Computed values

| formula | case | functional | remark | result |
|---|---|---|---|---|
| perovskite (BaZrO<sub>3</sub>)_8 cell with In occupying 1 and Nb occupying 1 of the Zr positions | stress-free P-1 structure, most stable ordering found, pseudocubic frame with a ≤ b ≤ c | PBEsol on r2SCAN+rVV10 geometries | not checked against measurements; its symmetry isn't settled | a-axis Born effective charge averaged over the Ba atoms 2.75 e; mean Born charge of barium in the b direction 2.76 e; average Born effective charge of Ba along the c axis 2.78 e; a-axis Born effective charge averaged over the Zr atoms 6.09 e; mean Born charge of zirconium in the b direction 6.10 e; average Born effective charge of Zr along the c axis 6.09 e |
| perovskite (BaTiO<sub>3</sub>)_8 cell with Sc occupying 1 and Nb occupying 1 of the Ti positions | stress-free monoclinic Cm phase, most stable ordering found, pseudocubic frame with a ≤ b ≤ c | PBEsol on r2SCAN+rVV10 geometries | not checked against measurements | a-axis Born effective charge averaged over the Ba atoms 2.77 e; mean Born charge of barium in the b direction 2.77 e; average Born effective charge of Ba along the c axis 2.82 e; a-axis Born effective charge averaged over the Ti atoms 6.18 e; mean Born charge of titanium in the b direction 6.18 e; average Born effective charge of Ti along the c axis 5.67 e |